{"compound": "ThCr2Si2-type Rh2BaAs2", "system": "crystal structure from r2SCAN", "method": "HSE06 + Boltzmann transport with a constant mean free path", "remark": "the same calculation in r2SCAN missed its lab check; the mean Hall coefficient's sign depends on the scattering that is assumed", "single-band carrier concentration at 295 K from the absolute value of the mean RH [×10²² cm⁻³]": 14.9, "ratio of Hall mobility to mean free path (in nm) at 295 K [cm²/Vs]": 0.253}
{"compound": "the reaction CH3N(C)CH2CHNC* → CH3N(C)CH2CH* + CN* on Al/Co-terminated CoAl(110)", "method": "r²SCAN+rVV10//rev-vdW-DF2", "remark": "the same calculation in rev-vdW-DF2 missed its lab check; the slab's lower magnetic state isn't used", "activation barrier relative to the adsorbed reactant [eV]": 0.77}
{"compound": "amorphous In-Ga-O with In:Ga = 1:5", "system": "O atom (bonded to 3 Ga; 3.68 Å from the defect) at interstitial H (charge -1; as a hydroxyl; nearest metals Ga at 2.5 Å, Ga at 2.5 Å, Ga at 2.7 Å, Ga at 3.0 Å and Ga at 3.1 Å)", "method": "r2SCAN", "remark": "not checked against measurements; a learned potential made the glass; metals trap two of the electrons, and in HSE06 such forms are almost never as stable as charge +1; includes a lasting rearrangement of the glass; without the cell's charged background, about 0.2 eV higher per unit of positive charge; with the core hole its sign may differ", "O 1s BE shift (initial state only) vs. mean O BE of the defect-free film [eV]": -0.13, "O 1s binding energy shift without final-state effects, relative to the same atom in the absence of the defect [eV]": -0.05}
{"compound": "scission of surface-bound CNCO into surface-bound CN and CO on Co(0001)", "method": "r²SCAN+rVV10//rev-vdW-DF2", "remark": "the same calculation in rev-vdW-DF2 missed its lab check", "activation barrier relative to the adsorbed reactant [eV]": 0.12}
{"compound": "perovskite SrTiO3 with 2 Ti replaced by Zr in a supercell of 8 formula units", "system": "one quasi-random cell, stress-free, space group Cmc21, pseudocubic axes a ≤ b ≤ c", "method": "LDA", "remark": "the same calculation in r2SCAN+rVV10 missed its lab check; the cell is polar, so this may be a frozen ferroelectric's response; its symmetry isn't settled; omits the quantum motion that keeps real SrTiO3 non-polar", "a-axis soft-mode frequency [1/cm]": 8, "wavenumber of the soft transverse optical phonon polarised along b [1/cm]": 8, "c-axis soft-mode frequency [1/cm]": 129, "relative contribution of the soft mode to the lattice dielectric constant along a": 0.98, "ratio of the soft-mode dielectric strength to the ionic permittivity along b": 0.98, "fraction of the c-axis ionic permittivity due to the soft mode": 0.18}
{"compound": "V_O plus 2 N replacing 2 neighboring O, near the a-HfO2/a-In2O3 heterointerface", "system": "in the amorphous HfO2, 5.4 Å away from interface 1", "method": "HSE06", "remark": "one site in one model; a metastable level; a nearby site is lower; a lower state of another sort isn't counted; this method missed its lab check", "(+1/0) charge transition level above the VBM of amorphous In2O3 [eV]": 1.44}
{"compound": "bare W(100)", "system": "one impact of a neutral 15 eV He atom, incident along the normal, on a line that passes 1.87 Å from W at the top and 0.60 Å from W 1.5 Å below the top, slab at 0 K, at the moment of the greatest force on the projectile", "method": "r2SCAN", "remark": "not checked against measurements; one trajectory, not a mean", "PE vs. resting slab + distant projectile [eV]": 11.39}
{"compound": "amorphous Ta2O5 with 4.7 OH per nm²", "system": "reaction C5H7O2* + H2O → Hacac + OH* at a full inhibitor layer of acetylacetone (enol) (bound by Hacac + OH* → C5H7O2* + H2O; 3.1 per nm²), 1.27 nm² cell, gas at 10 Pa", "method": "transition-state theory on rev-vdW-DF2//r²SCAN+rVV10", "remark": "r2SCAN+rVV10 missed its lab check on layers' densities and losses; one patch of a glass that a learned potential made; the slab has a lower form; with estimated vibrations", "activation energy from the local Arrhenius slope for gaseous product desorption at 250 °C [eV]": 1.11, "log10 of the desorption rate constant of the gaseous product in s⁻¹ at 250 °C": 8.9}
{"compound": "amorphous In-Ga-Zn oxide (In:Ga:Zn = 1:3:6)", "system": "O atom (bonded to 4 Zn; to 3 Zn without the defect; 3.47 Å from the defect) at interstitial H (charge +1; as a hydroxyl; nearest metals Zn at 2.5 Å, Zn at 2.5 Å, In at 2.7 Å, Ga at 2.9 Å and Zn at 3.0 Å)", "method": "r2SCAN", "remark": "not checked against measurements; a learned potential made the glass; the structure isn't a minimum in HSE06; without the cell's charged background, about 0.2 eV higher per unit of positive charge; with the core hole its sign may differ", "O 1s BE shift (initial state only) vs. mean O BE of the defect-free film [eV]": -0.20, "O 1s binding energy shift without final-state effects, relative to the same atom in the absence of the defect [eV]": 0.12}
{"compound": "adsorbate-free Cu(111) against model SiOCH (methylated a-SiO2, 2.8 Si-bound CH3 and 1.4 OH per square nanometre)", "system": "initial uptake of bis(ethylcyclopentadienyl)ruthenium after the inhibitor methanesulfonic acid (100 Pa; a layer with a one-molecule gap in each cell wherever it stays, which leaves SiOCH with none), at 10 Pa precursor", "method": "transition-state theory on optB88-vdW//r²SCAN+rVV10 (no better than guessing on published processes)", "remark": "r2SCAN+rVV10 missed its lab check on sticking probabilities; first steps on ideal surfaces, not a film's selectivity; one patch of a glass that a learned potential made; the limits are for a further step that takes 1 s or no time; the slab may have a lower form; this approach missed its lab check on selectivity; uptake on Cu(111) is rough; uptake on SiOCH may be too high", "lower bound on log10 of the ratio of uptake rates, Cu(111) to SiOCH, at 150 °C": 0.3, "orders of magnitude by which uptake on Cu(111) is faster than on SiOCH at 150 °C, upper limit": 4.0}
{"compound": "alpha-aluminium oxide", "system": "Mg-vacancy pair (Mg_Al–v_O), charge 0, spin 1/2, about C1 symmetry, nucleus: O with 4 Al at 1.88 to 1.96 Å, 4.2 Å from the atom with the most spin", "method": "PBEsol on HSE06 geometries", "a_iso(¹⁷O) [MHz]": -27.3, "uniaxial hyperfine constant b of the oxygen-17 nucleus (A∥ = a + 2b) [MHz]": -4.79, "oxygen-17 quadrupole coupling constant (QCC) [MHz]": 2.59, "spin density integrated over the atom's Voronoi cell [electrons]": 0.040}
{"compound": "amorphous In-Zn-O with In:Zn = 1:3", "system": "O atom (neighbours Zn at 1.96 Å (which has 4 O), In at 2.18 Å (6 O), In at 2.26 Å (6 O), In at 2.38 Å (6 O); 3.27 Å from the defect) at an O vacancy (charge 0; the missing O was bonded to 1 In and 3 Zn; nearest metals Zn at 1.8 Å, Zn at 1.8 Å, Zn at 1.8 Å, In at 2.2 Å and Zn at 3.1 Å)", "method": "r²SCAN with a full core hole", "remark": "such values missed their lab check; a learned potential made the glass; includes a lasting rearrangement of the glass", "chemical shift of the O K absorption edge onset vs. the same atom with the defect absent [eV]": -0.53, "O K-edge XAS spectral centroid relative to that of the same atom in the absence of the defect [eV]": 0.09}
{"compound": "hexafluoroacetylacetone (enol) adsorbed on α-cristobalite SiO2(101) with 2.4 OSiMe3 and 2.4 OH per nm²", "system": "coverage 0.61 per nm², intact", "method": "HSE06-D3//r²SCAN+rVV10", "remark": "not checked against measurements; distant slab atoms move, so it may depend on the cell's size; one of several forms of this termination; at best metastable, as a reacted form is lower in r2SCAN+rVV10", "energy of adsorption, negative when adsorption is favorable [eV]": -0.53}
{"compound": "2-atom Ir cluster adsorbed on Cl-passivated Si(100)-2×1, one Cl bonded to every dimer atom", "system": "lowest-energy motif found, surface reactions not excluded", "method": "r²SCAN+rVV10", "remark": "may include a change of the surface itself; an atom lies within the surface; it reacts with the surface, and a lower structure may well be missing", "smallest Ir-Ir separation within the cluster [angstrom]": 2.88, "min. distance to a surface silicon atom [angstrom]": 2.18, "μ_spin(cluster), Hirshfeld [μ_B]": 0.0, "cluster adhesion energy referenced to the unrelaxed gas-phase cluster in its supported shape (positive means bound) [eV]": 10.32}
{"compound": "fully strained (unrelaxed in-plane) epitaxial Re layer on V(110)", "method": "rev-vdW-DF2", "remark": "the same calculation in r2SCAN+rVV10 missed its lab check on wetting", "energy cost per film atom of growing monolayer 1 from strain-free bulk metal (negative when wetting is favoured) [eV]": -0.20, "formation energy per atom of monolayer 2 relative to the unstrained bulk metal [eV]": 0.52, "formation energy per atom of monolayer 3 relative to the unstrained bulk metal [eV]": 0.32, "surface energy change Δγ at 1 ML, with the film metal referenced to its bulk [J m-2]": -0.50, "adsorption energy per atom of the first monolayer, free-atom reference (positive = exothermic) [eV]": 8.28, "energy per film atom to move the first monolayer from on top of the substrate to just below its top layer [eV]": -0.14}
{"compound": "SbEt3 adsorbed on bare Cu(111)", "system": "molecularly adsorbed at 0.67 per nm²", "method": "rev-vdW-DF2", "shortest Sb_ads–Cu_surf bond distance [angstrom]": 2.79}